DFT results

Within PET-OMat-S (machine-learned potential), ordered ZnS0.25Se0.25Te0.5 in R3m, no. 160 is found to have a VRH shear modulus G of 24.43 GPa, a modulus of elasticity (Hill average) of 62.99 GPa, a C11 of 86.73 GPa, a C12 of 32.85 GPa, a C13 of 27.59 GPa and a C33 of 98.63 GPa.
CoAl3 in Cmcm was studied in SevenNet-0 (machine-learned potential), where its VRH shear modulus G equals 33.85 GPa, its modulus of elasticity (Hill average) equals 92.69 GPa, its νH equals 0.369, its longitudinal sound speed in the polycrystalline material equals 6.221 km s⁻¹, its transverse sound velocity vt of the polycrystalline aggregate equals 2.833 km s⁻¹ and its Debye temperature derived from elastic moduli equals 396.7 K.
MgBiSe2Br in C2/m, no. 12 was studied in PET-OMat-S (machine-learned potential), where its VRH shear modulus G equals 14.78 GPa, its modulus of elasticity (Hill average) equals 37.06 GPa, its νH equals 0.254, its longitudinal sound speed in the polycrystalline material equals 2.811 km s⁻¹, its transverse sound velocity vt of the polycrystalline aggregate equals 1.615 km s⁻¹ and its Debye temperature derived from elastic moduli equals 176.7 K.
Within SevenNet-0 (machine-learned potential), Ta6CN2 in P-31m, no. 162 is found to have a VRH shear modulus G of 79.57 GPa, a modulus of elasticity (Hill average) of 217.7 GPa, a C11 of 380.1 GPa, a C12 of 225.9 GPa, a C13 of 220.7 GPa and a C33 of 374.1 GPa.
BaSrZn in F-43m, no. 216 was studied in PET-MAD-S 1.6 (machine-learned potential), where its VRH shear modulus G equals 3.45 GPa, its modulus of elasticity (Hill average) equals 9.34 GPa, its C11 equals 28.47 GPa, its C12 equals 1.96 GPa, its C44 equals 0.72 GPa and its νH equals 0.356.
ordered Cd0.75Hg0.25S0.5Se0.5 in P3m1, no. 156 was studied in Stillinger-Weber (force field), where its VRH shear modulus G equals 31.69 GPa, its modulus of elasticity (Hill average) equals 80.15 GPa, its C11 equals 101.5 GPa, its C12 equals 36.05 GPa, its C13 equals 32.53 GPa and its C33 equals 105.9 GPa.
Within PET-OMat-S (machine-learned potential), TaRuP in F-43m, no. 216 is found to have a VRH shear modulus G of 54.37 GPa, a modulus of elasticity (Hill average) of 149.2 GPa, a C11 of 239.1 GPa, a C12 of 172.0 GPa, a C44 of 75.10 GPa and a νH of 0.372.
ordered Mg0.2Cd0.8S in I-4, no. 82 was studied in PET-OMAD-S+D3(BJ) (machine-learned potential), where its VRH shear modulus G equals 15.57 GPa, its modulus of elasticity (Hill average) equals 43.18 GPa, its C11 equals 80.29 GPa, its C12 equals 52.83 GPa, its C13 equals 58.17 GPa and its C33 equals 74.55 GPa.
Ti4Ta4CrMo in P-1, no. 2 was studied in MACE-MPA-0 (machine-learned potential), where its VRH shear modulus G equals 45.39 GPa, its modulus of elasticity (Hill average) equals 124.0 GPa, its maximum phonon frequency at Γ (simulation cell) equals 231.5 cm⁻¹, its mixing energy relative to Ti2Ta2Mo and Ti2Ta2Cr in the C2/m structure equals 5.086 meV per atom, its νH equals 0.367 and its longitudinal sound speed in the polycrystalline material equals 4.521 km s⁻¹.
Within PBEsol, PbZnS2 in R-3m is found to have a VRH shear modulus G of 23.55 GPa, a modulus of elasticity (Hill average) of 64.06 GPa, a C11 of 99.02 GPa, a C12 of 65.72 GPa, a C13 of 58.65 GPa and a C33 of 124.4 GPa.
Within PET-OMat-S (machine-learned potential), Ga2SSe2 in I41md is found to have a VRH shear modulus G of 16.96 GPa, a modulus of elasticity (Hill average) of 41.92 GPa, a C11 of 64.13 GPa, a C12 of 15.03 GPa, a C13 of 10.33 GPa and a C33 of 43.49 GPa.
ScZr3Al2 in P-4m2 was studied in MACE-MPA-0 (machine-learned potential), where its VRH shear modulus G equals 14.78 GPa, its modulus of elasticity (Hill average) equals 41.94 GPa, its C11 equals 100.9 GPa, its C12 equals 100.3 GPa, its C13 equals 55.61 GPa and its C33 equals 153.0 GPa.
ordered In0.4Al0.6As0.4Sb0.6 in R3m, no. 160 was studied in SevenNet-0 (machine-learned potential), where its VRH shear modulus G equals 16.59 GPa, its modulus of elasticity (Hill average) equals 44.56 GPa, its C11 equals 68.98 GPa, its C12 equals 35.11 GPa, its C13 equals 34.87 GPa and its C33 equals 79.25 GPa.
Within PBEsol, KNa5H4F2 in Cm is found to have a VRH shear modulus G of 19.36 GPa, a modulus of elasticity (Hill average) of 46.95 GPa, a maximum phonon frequency at Γ (simulation cell) of 912.5 cm⁻¹, a mixing energy relative to K3H2F and Na3H2F in the P-3m1 structure of 20.66 meV per atom, a νH of 0.213 and a longitudinal sound speed in the polycrystalline material of 5.318 km s⁻¹.
ordered HgS0.25Te0.25Se0.5 in Cm, no. 8 was studied in Stillinger-Weber (force field), where its VRH shear modulus G equals 18.02 GPa, its modulus of elasticity (Hill average) equals 48.46 GPa, its maximum phonon frequency at Γ (simulation cell) equals 325.6 cm⁻¹, its mixing energy relative to Hg4SSe3 and Hg4STe3 in the Cm structure equals 7.041 meV per atom, its νH equals 0.344 and its longitudinal sound speed in the polycrystalline material equals 3.058 km s⁻¹.
Within PBEsol, In5AlSb6 in Pmm2, no. 25 is found to have a VRH shear modulus G of 21.46 GPa, a modulus of elasticity (Hill average) of 55.39 GPa, a νH of 0.290, a Vickers hardness (empirical model) of 3.241 GPa, a longitudinal sound speed in the polycrystalline material of 3.643 km s⁻¹ and a transverse sound velocity vt of the polycrystalline aggregate of 1.980 km s⁻¹.
ordered Al0.75Ga0.25Te0.5Se0.25S0.25 in Cm, no. 8 was studied in PET-OMat-S+D3(BJ) (machine-learned potential), where its VRH shear modulus G equals 14.98 GPa, its modulus of elasticity (Hill average) equals 37.69 GPa, its maximum phonon frequency at Γ (simulation cell) equals 445.2 cm⁻¹ and its νH equals 0.258.
ordered Sr3Sn0.5Si0.5O in Fm-3m, no. 225 was studied in PBEsol+D3(BJ), where its VRH shear modulus G equals 46.14 GPa, its modulus of elasticity (Hill average) equals 109.2 GPa, its maximum phonon frequency at Γ (simulation cell) equals 376.7 cm⁻¹, its νH equals 0.183, its longitudinal sound speed in the polycrystalline material equals 5.020 km s⁻¹ and its transverse sound velocity vt of the polycrystalline aggregate equals 3.126 km s⁻¹.
LaScCN2O2 in P3m1, no. 156 was studied in SevenNet-l3i5 (machine-learned potential), where its VRH shear modulus G equals 17.33 GPa, its modulus of elasticity (Hill average) equals 49.51 GPa, its C11 equals 127.8 GPa, its C12 equals 104.2 GPa, its C13 equals 94.51 GPa and its C33 equals 215.6 GPa.
LiLa2NbO6 in R3, no. 146 was studied in MACE-MPA-0 (machine-learned potential), where its VRH shear modulus G equals 40.92 GPa, its modulus of elasticity (Hill average) equals 99.41 GPa, its C11 equals 162.1 GPa, its C12 equals 67.93 GPa, its C13 equals 21.76 GPa and its C33 equals 59.68 GPa.
Within PBEsol, Sr2AuSb in Amm2, no. 38 is found to have a VRH shear modulus G of 20.73 GPa, a modulus of elasticity (Hill average) of 53.40 GPa, a total energy with respect to the Fm-3m structure of 39.24 meV per atom, a νH of 0.288, a longitudinal sound speed in the polycrystalline material of 3.232 km s⁻¹ and a transverse sound velocity vt of the polycrystalline aggregate of 1.763 km s⁻¹.
Cs2SrZn2Se4 in C2/m, no. 12 was studied in PBEsol, where its VRH shear modulus G equals 15.47 GPa, its modulus of elasticity (Hill average) equals 38.36 GPa, its νH equals 0.240, its longitudinal sound speed in the polycrystalline material equals 3.037 km s⁻¹, its transverse sound velocity vt of the polycrystalline aggregate equals 1.776 km s⁻¹ and its Debye temperature derived from elastic moduli equals 188.5 K.
ordered CsSr0.5Ca0.5Br3 in Fm-3m, no. 225 was studied in PET-MAD-S 1.6 (machine-learned potential), where its VRH shear modulus G equals 10.79 GPa, its modulus of elasticity (Hill average) equals 27.49 GPa, its C11 equals 47.67 GPa, its C12 equals 6.50 GPa, its C44 equals 6.79 GPa and its νH equals 0.274.
Within PET-OMAD-S (machine-learned potential), Cu2HgSnSe2Te2 in C2, no. 5 is found to have a VRH shear modulus G of 17.90 GPa, a modulus of elasticity (Hill average) of 48.30 GPa, a νH of 0.349, a longitudinal sound speed in the polycrystalline material of 3.402 km s⁻¹, a transverse sound velocity vt of the polycrystalline aggregate of 1.638 km s⁻¹ and a Debye temperature derived from elastic moduli of 183.3 K.
Within PET-MAD-S 1.6 (machine-learned potential), V4ZnCuC2 in P-6m2, no. 187 is found to have a VRH shear modulus G of 88.64 GPa, a modulus of elasticity (Hill average) of 223.8 GPa, a C11 of 304.1 GPa, a C12 of 87.37 GPa, a C13 of 89.42 GPa and a C33 of 275.3 GPa.
Within PET-MAD-S 1.6 (machine-learned potential), PtPd2Ga in Fmmm, no. 69 is found to have a VRH shear modulus G of 50.05 GPa, a modulus of elasticity (Hill average) of 136.5 GPa, a maximum phonon frequency at Γ (simulation cell) of 232.7 cm⁻¹, a νH of 0.364, a longitudinal sound speed in the polycrystalline material of 4.191 km s⁻¹ and a transverse sound velocity vt of the polycrystalline aggregate of 1.937 km s⁻¹.
Cs3AuCl2 in I4/mmm, no. 139 was studied in MACE-MPA-0 (machine-learned potential), where its VRH shear modulus G equals 4.65 GPa, its modulus of elasticity (Hill average) equals 12.24 GPa, its C11 equals 16.78 GPa, its C12 equals 10.56 GPa, its C13 equals 5.26 GPa and its C33 equals 24.35 GPa.
Nb3Ni in Pm-3n, no. 223 was studied in SevenNet-l3i5 (machine-learned potential), where its VRH shear modulus G equals 54.36 GPa, its modulus of elasticity (Hill average) equals 148.5 GPa, its C11 equals 295.5 GPa, its C12 equals 129.5 GPa, its C44 equals 40.69 GPa and its νH equals 0.366.
SrCa2LiN in P4/mmm, no. 123 was studied in PET-OMAD-S (machine-learned potential), where its VRH shear modulus G equals 22.93 GPa, its modulus of elasticity (Hill average) equals 57.05 GPa, its C11 equals 75.22 GPa, its C12 equals 20.94 GPa, its C13 equals 19.26 GPa and its C33 equals 65.82 GPa.
Within PET-MAD-S 1.6 (machine-learned potential), ordered Cd0.25Hg0.75S0.75Te0.25 in R3m, no. 160 is found to have a VRH shear modulus G of 12.82 GPa, a modulus of elasticity (Hill average) of 35.39 GPa, a C11 of 68.96 GPa, a C12 of 37.29 GPa, a C13 of 39.27 GPa and a C33 of 75.89 GPa.
Within PET-MAD-S 1.6 (machine-learned potential), Mg4RhCu3 in P4/mmm, no. 123 is found to have a VRH shear modulus G of 33.16 GPa, a modulus of elasticity (Hill average) of 88.03 GPa, a C11 of 159.5 GPa, a C12 of 19.82 GPa, a C13 of 75.74 GPa and a C33 of 103.1 GPa.
Sr3AlO in Pm-3m, no. 221 was studied in SevenNet-0 (machine-learned potential), where its VRH shear modulus G equals 21.65 GPa, its modulus of elasticity (Hill average) equals 54.84 GPa, its C11 equals 62.96 GPa, its C12 equals 27.23 GPa, its C44 equals 24.62 GPa and its νH equals 0.267.